crystal; space group; case; method; work function [eV]; observed
LaY(11-20) surface; P3m1; 5.5 Å slab; DFT (PBE); 2.80; -
ZrMoIr2Si2(100) surface; Pmn2_1; 5.7 Å slab; DFT (PBEsol); 4.58; -
tetragonal rutile VO2(100) surface; -; 11.3 Å slab; DFT (r2SCAN); 5.97; VO2 (P21/c): work function 4.81 eV
SnGe(001) surface; Pmma; H-capped slab of thickness 18.5 Å; DFT (PBEsol); 4.42; -
W3Ge2Si4(100) surface; C2/m; 11.8 Å slab; DFT (PBE); 4.55; -
C; -; N_C in a sheet, with 5.56% nitrogen; DFT (PBE); 3.22; -
Ti2ZnSn(110) surface; Pmmm; 4.7 Å slab; DFT (PBEsol); 4.56; -
TiAl4(001) surface; Immm; 21.1 Å slab; revPBE; 4.58; -